Simulation summary

compound	space group	functional	formation energy [eV per atom]
tetragonal NiCu8	I4/mmm, tetragonal	PET-OMat-S (machine-learned potential)	0.00
SrGe2Bi	P4/mmm	GGA-PBEsol	-0.27
tetragonal Cr7Ir	I4/mmm, tetragonal	SevenNet-0 (machine-learned potential)	-0.09
orthorhombic PrInSe2	Amm2, orthorhombic	r2SCAN meta-GGA	-1.62